Computed values

| formula | space group | method | absorption cross section per particle volume (C_abs/V) for a small sphere immersed in water, 400 to 700 nm [μm²/μm³] | absorption cross section per particle volume (C_abs/V) for a small sphere immersed in water, 700 to 1350 nm [μm²/μm³] |
|---|---|---|---|---|
| rhombohedral Ca2Rh3Si | R-3m, #166 | r²SCAN | 18 | 5.3 |
| cubic SrPd4Bi12 | Im-3, #204 | r2SCAN+rVV10 | 15 | 3.8 |
| Pd2RhSb | P4/mmm | r²SCAN | 11 | 2.9 |
| rhombohedral Ba4Pd3 | R-3m, #166 | r²SCAN | 22 | 7.6 |
| hexagonal Ta6CoGa2 | P-62m, #189 | r²SCAN | 12 | 4.0 |
| monoclinic Zr6B2CS3 | C2/m, #12 | r²SCAN | 14 | 10 |
| tetragonal Ba2MgPd3Sb4 | P-4m2, #115 | r2SCAN+rVV10 | 18 | 12 |
| rhombohedral V6C3N | R3, #146 | r²SCAN | 15 | 3.9 |
| Sr2PtAg3Sn4 | P-4m2 | r²SCAN | 26 | 5.3 |
| Y4GaSeS2 | P2/m | r²SCAN | 25 | 10 |
| CoNi | R-3m | r²SCAN | 12 | 3.5 |
| orthorhombic ScVB3 | Cmcm, #63 | r²SCAN | 13 | 6.5 |
| tetragonal La2MgAg | P4/mmm, #123 | r²SCAN | 23 | 5.7 |
| tetragonal Ni5PtSn2 | I4/mmm, #139 | r²SCAN | 18 | 2.8 |
| SrPdAlSi2 | I-4m2 | r²SCAN | 12 | 7.6 |
| orthorhombic Ca2Ag4Al5 | Immm, #71 | r²SCAN | 18 | 5.0 |
| orthorhombic LaY2In | Immm, #71 | r²SCAN | 19 | 5.6 |
| tetragonal Y2ZnBi4 | P-4m2, #115 | r2SCAN+rVV10 | 13 | 6.4 |
| rhombohedral Rh3IrB3 | R-3, #148 | r²SCAN | 15 | 5.9 |
| La6BiP2Te3 | C2/m | r2SCAN+rVV10 | 8.8 | 14 |
| tetragonal Ba2SrCaAu | P4/mmm, #123 | r²SCAN | 67 | 6.3 |
| monoclinic Pd3Pt4Al2 | C2/m, #12 | r²SCAN | 15 | 3.9 |
| YbNiGa2 | Cmcm | r²SCAN | 18 | 5.7 |
| orthorhombic MnNi4Ir | Cmmm, #65 | r²SCAN | 12 | 3.3 |